{"formula": "Cl transfer to the surface (SiH3Cl* → SiH3* + Cl*) on the Si-terminated Mo3Si(110) slab with a preadsorbed F layer of 17.7 atoms nm⁻²", "case": "surface cell area 1.35 nm²", "xc": "r2SCAN+rVV10//rev-vdW-DF2", "remark": "not checked against measurements; the surface itself rearranges; the layer rearranges into a higher form than its reference, and a lower one may exist", "ΔrE for separately adsorbed species [eV]": 2.56}
{"formula": "amorphous indium tin zinc oxide (In:Sn:Zn = 1:1:1 in atomic ratio) with interstitial hydrogen", "case": "site-averaged, Fermi level at the conduction band minimum (n-type limit), ½H2 reference", "xc": "HSE06 (relaxed in HSE06)", "remark": "a learned potential made the glass; not checked against measurements", "defect formation energy, q = +1 [eV]": -0.98, "energy of formation at charge -1, taking only the hydride form for charge -1 [eV]": 1.40}
{"formula": "ZrF3(ads) → ZrF2(ads) + F(ads) on clean Si-terminated ZrSi2(021), axes c < a < b", "xc": "r2SCAN+rVV10//rev-vdW-DF2", "remark": "this method puts whole depositions too far uphill", "ΔrE for separately adsorbed species [eV]": 0.25}
{"formula": "an extra Ga atom in amorphous Y2O3", "case": "Fermi level at mid-gap", "xc": "r2SCAN+rVV10 on r2SCAN geometries", "remark": "not checked against measurements; a learned potential made the glass", "lowest-energy charge state [e]": 3}